alpha-AlF3 (R-3c), interstitial Ni; DD-RSH-CAM (remark: the guest may have taken a host atom's site); r$_{min}$(Ni–F), charge state q = +3 1.79 Å